HfV [Cmmm, orthorhombic], on the lattice of TaV / DFT (PBE) (remark: doubtful) / magnetic moment 0.24 μB/atom
rock-salt HfN [Fm-3m] / PET-OMAD-S (machine-learned potential) / incompressibility 264 GPa; vs expt.: bulk modulus = 306 GPa (rock salt)
BiSb5Te9, two-dimensional crystal, +2% uniaxial strain along a shortest lattice vector / DFT (PBE) / m_e* 0.10 m0
Y3InC [Pm-3m, cubic], -2.4% biaxial strain in the (110) plane / DFT (PBEsol) / lowest q = 0 optical phonon frequency ν_opt (minus sign if imaginary) 89.89 1/cm
ScLuO3 [P2_1/m, monoclinic] / DFT (r2SCAN) / cell volume per atom 12.0 Å^3/atom
LiGa2 [Fm-3m] / PET-OMAD-S (machine-learned potential) / elastic tensor component C11 42.87 GPa / elastic tensor component C12 35.57 GPa / elastic tensor component C44 -0.52 GPa
HgCrV3O10 [C2/m] / PBE+U / enthalpy of formation -2.02 eV atom⁻¹
Sn4PbSi3 [Pmm2, orthorhombic] / PET-OMat-S (machine-learned potential) (remark: without LO-TO splitting) / maximum zone-center phonon frequency (no LO-TO splitting) 352 1/cm
Ba3HfTi2O9 [Pmm2, orthorhombic] / SCAN / calculated energy band gap 2.54 eV
WAs2 [I4/mmm, tetragonal] / DFT-LDA / density of states within about 0.2 eV of the Fermi energy 0.631 states/eV per atom / average band velocity magnitude at E_F 5.365 10⁵ m/s
In2NAs [R3m, rhombohedral] / DFT (PBEsol) / cell volume per atom 21.8 Å^3/atom
Ba2LaNbO6 [C2/m], -3.6% biaxial strain in the (001) plane, other dimensions held / DFT (PBE) / calculated energy band gap 3.06 eV
TaTiRu2Co2 [Imm2, orthorhombic] / DFT (r2SCAN) (remark: doubtful: it includes the strain energy of another functional's geometry) / enthalpy of formation -0.13 eV atom⁻¹
Rb3TaO8 [I-42m, tetragonal] / AM05 / calculated lowest direct bandgap 3.566 eV
TaNb2C3 [Immm] / DFT (PBE) / enthalpy of formation -0.65 eV atom⁻¹
LiBiTi2O6 [Pmm2, orthorhombic], -1.2% uniaxial strain along [100] / DFT (PBE) (remark: doubtful) / m_e* 1.44 m0